Crystal, Symmetry, Functional, Maximum longitudinal piezoelectric coefficient e_33* [C/m²], Piezoelectric coefficient d_33 maximized over crystal orientation [pC/N], Highest piezoelectric d constant for shear deformation [pC/N], Magnitude of the hydrostatic piezoelectric strain constant [pC/N], Maximum longitudinal piezoelectric voltage coefficient [mV m/N], Maximum thickness-mode electromechanical coupling coefficient k_t² [%]
MnFe(PO₄)₂, Pmc2₁, r2SCAN+U and HSE06, 0.34, 3.0, 5.7, 2.4, 39.5, 1.2
Ca₃Al₃NbSi₂O₁₄, P321, r²SCAN, 0.32, 3.5, 8.9, 0.0, 26.8, 0.5
ordered Mg₀.₆Hg₀.₄Se, I4̄m2, r2SCAN+rVV10 and r2SCAN, 0.36, 8.0, 14.2, 0.0, 75.6, 1.5
NaZnSiO3(OH), P212121, r²SCAN, 0.13, 1.9, 6.3, 0.0, 31.4, 0.2
austinite calcium zinc arsenate hydroxide, -, r²SCAN, 0.10, 1.1, 2.9, 0.0, 11.7, 0.1
ZnMnIn₂O₆, R3, r2SCAN+U and HSE06, 2.19, 10.3, 15.2, 10.6, 59.1, 11.4
Ta₃AsP₆O₂₄, R3, r²SCAN, 0.97, 12.1, 23.9, 0.2, 64.4, 4.9
Cu₄Ga₃AlSe₈, P1, r²SCAN, 0.02, 0.2, 0.6, 0.0, 2.4, 0.0